Calculated properties

Within r2SCAN+SOC, cubic LuCu$_{4}$In (space group No. 216) (+3.6% (001) biaxial strain, out-of-plane dimension fixed) is found to have a theoretical band gap of 0.0 eV.

Mg3HgO4 (space group Pmmm) was studied in r2SCAN-L, where its theoretical band gap equals 0.4 eV.

Within HSE, Fr2Tl2I3Br (space group Pm) (-1% uniaxial strain along [001]) is found to have a theoretical band gap of 3.7 eV.

Within WC, rhombohedral CdZn$_{6}$Se$_{7}$ (space group No. 160) is found to have a theoretical band gap of 1.0 eV.

trigonal Sn$_{3}$PtS$_{6}$Se$_{2}$ (space group No. 156) (+1.2% [11$\bar{2}$0] uniaxial strain) was studied in HSE12, where its theoretical band gap equals 1.1 eV.

Within PBEsol+SOC, rhombohedral Ta$_{2}$IrCo$_{3}$ (space group No. 166) is found to have a theoretical band gap of 0.0 eV.

Within HSE, Li4HF3 (space group Pm-3m) (+1.5% shear strain between [110] and [001]) is found to have a theoretical band gap of 8.6 eV.

Within GGA-PBEsol, rhombohedral Hf$_{2}$V$_{3}$Pt (space group No. 166) (+1.5% [0001] uniaxial strain) is found to have a theoretical band gap of 0.0 eV.

Within HSE, tetragonal Ba$_{2}$SbZnN (space group No. 123) is found to have a theoretical band gap of 0.0 eV.

Within HSEsol+SOC, TaSi (space group Pnma) (-1% uniaxial strain along [001]) is found to have a theoretical band gap of 0.0 eV.

Within revTPSS, LaZnGe (space group P4/nmm) is found to have a theoretical band gap of 0.0 eV.

Within GGA-PBEsol, Rb2NaAsCl6 (space group No. 225) is found to have a theoretical band gap of 3.0 eV.